Calculated properties

1. Ga7As6Sb [I-4m2], +0.8% biaxial strain in the (001) plane: GFN1-xTB (tight binding) E_strained − E_unstrained 0.785 meV atom⁻¹, average in-plane normal stress (+ tensile, − compressive) 0.618 GPa
2. ordered Hf₀.₂₅Ti₀.₇₅N [C2/m, No. 12], -3% biaxial strain in the (100) plane: PET-OMAD-S (machine-learned potential) E_strained − E_unstrained 23.89 meV atom⁻¹, average in-plane normal stress (+ tensile, − compressive) -13.25 GPa
3. Sn₄Ge₃Si₅ [Cm, No. 8], +1% biaxial strain in the (100) plane: SevenNet-l3i5 (machine-learned potential) E_strained − E_unstrained 1.404 meV atom⁻¹, average in-plane normal stress (+ tensile, − compressive) 0.819 GPa
4. laitakarite (Bi₄Se₃), +1% biaxial strain in the (11-20) plane: PBE+D3(BJ) E_strained − E_unstrained 1.159 meV atom⁻¹, average in-plane normal stress (+ tensile, − compressive) 0.669 GPa
5. PbSi2C3 [Imm2], +2.4% uniaxial strain along [010]: PBEsol+D3(BJ) E_strained − E_unstrained 7.377 meV atom⁻¹, axial stress under uniaxial loading (tensile positive) 7.908 GPa
6. Cd₂AsBr [P3m1, No. 156], +0.5% biaxial strain in the (0001) plane: DFT (PBEsol) E_strained − E_unstrained 0.315 meV atom⁻¹, average in-plane normal stress (+ tensile, − compressive) 0.444 GPa
7. Fe₄Co₃Ni [P4/mmm, No. 123], +1.12% shear strain between [100] and [001]: PET-OMat-S (machine-learned potential) E_strained − E_unstrained 0.493 meV atom⁻¹, shear stress τ 1.236 GPa
8. ordered Sn₀.₅Ge₁.₅SiN₄ [Pm, No. 6], +4.5% shear strain between [001] and [010]: MACE-MPA-0 (machine-learned potential) E_strained − E_unstrained 4.106 meV atom⁻¹, shear stress τ 2.292 GPa
9. lead-tin yellow type I (Pb₂SnO₄) [P4₂/mbc, No. 135], +1.2% biaxial strain in the (100) plane: CHGNet 0.3.0 (machine-learned potential) E_strained − E_unstrained -0.144 meV atom⁻¹, average in-plane normal stress (+ tensile, − compressive) 0.439 GPa
10. zinc blende indium(III) phosphide [F4̄3m, No. 216], +1% biaxial strain in the (001) plane, other dimensions held: Vashishta (force field) E_strained − E_unstrained 2.438 meV atom⁻¹, average in-plane normal stress (+ tensile, − compressive) 1.508 GPa
11. NiWMo2 [Cmm2], -1.6% uniaxial strain along [100]: EAM (force field) E_strained − E_unstrained 3.459 meV atom⁻¹, axial stress under uniaxial loading (tensile positive) -4.570 GPa
12. ordered Ba₀.₅Sr₀.₅TiO₃ [Pmm2, No. 25], +1% biaxial strain in the (100) plane: rigid-ion Morse (force field) (remark: doubtful) E_strained − E_unstrained 1.662 meV atom⁻¹, average in-plane normal stress (+ tensile, − compressive) 2.131 GPa
13. Ti₂Ru₃Al₃ [P4̄m2, No. 115], -0.8% biaxial strain in the (100) plane: PET-OMat-S (machine-learned potential) E_strained − E_unstrained 0.594 meV atom⁻¹, average in-plane normal stress (+ tensile, − compressive) -0.901 GPa
14. Al₂NP [R3m, No. 160], +0.5% uniaxial strain along [11-20]: PBE+D3 E_strained − E_unstrained 0.147 meV atom⁻¹, axial stress under uniaxial loading (tensile positive) 0.704 GPa
15. InGaZnO₄ (indium gallium zinc oxide) [R3m, No. 160], +0.75% biaxial strain in the (0001) plane: DFT (r2SCAN) E_strained − E_unstrained 1.207 meV atom⁻¹, average in-plane normal stress (+ tensile, − compressive) 2.132 GPa
16. ordered Si₀.₅Ge₀.₅ [Imm2, No. 44], +2% biaxial strain in the (001) plane: GFN1-xTB (tight binding) E_strained − E_unstrained 8.431 meV atom⁻¹, average in-plane normal stress (+ tensile, − compressive) 2.828 GPa
17. β-tin(IV) nitride, -2% biaxial strain in the (11-20) plane: DFT (PBE) E_strained − E_unstrained 7.453 meV atom⁻¹, average in-plane normal stress (+ tensile, − compressive) -3.406 GPa
18. Ta₂IrCo₅ [Amm2, No. 38], -2.4% biaxial strain in the (010) plane: MACE-MPA-0 (machine-learned potential) E_strained − E_unstrained 18.31 meV atom⁻¹, average in-plane normal stress (+ tensile, − compressive) -9.400 GPa
19. KBi2 [Fd-3m], +1.2% biaxial strain in the (001) plane: DFT (r2SCAN) (remark: doubtful: the k-mesh, or the interpolation on it, may be too coarse) E_strained − E_unstrained -0.647 meV atom⁻¹, average in-plane normal stress (+ tensile, − compressive) 0.012 GPa
20. ordered Sn₀.₂₅Ge₀.₇₅ [P6̄m2, No. 187], +2% biaxial strain in the (0001) plane, other dimensions held: DFT (PBEsol) E_strained − E_unstrained 8.444 meV atom⁻¹, average in-plane normal stress (+ tensile, − compressive) 2.672 GPa
21. LaPd₅ [P6/mmm, No. 191], +1.5% biaxial strain in the (0001) plane: PET-MAD-S 1.6 (machine-learned potential) E_strained − E_unstrained 5.596 meV atom⁻¹, average in-plane normal stress (+ tensile, − compressive) 3.153 GPa
22. ordered K₁.₅Na₀.₅SO₄ [P3̄m1, No. 164], -1.2% biaxial strain in the (10-10) plane: optB88-vdW E_strained − E_unstrained 1.220 meV atom⁻¹, average in-plane normal stress (+ tensile, − compressive) -1.212 GPa
23. ordered In₀.₆Al₀.₄As₀.₄Sb₀.₆ [R3m, No. 160], +2% biaxial strain in the (0001) plane: PET-OMat-S (machine-learned potential) E_strained − E_unstrained 6.934 meV atom⁻¹, average in-plane normal stress (+ tensile, − compressive) 1.743 GPa
24. SiO₂ (silicon dioxide) [C222₁, No. 20], +1% uniaxial strain along [001]: DFT (r2SCAN) E_strained − E_unstrained 0.062 meV atom⁻¹, axial stress under uniaxial loading (tensile positive) 0.497 GPa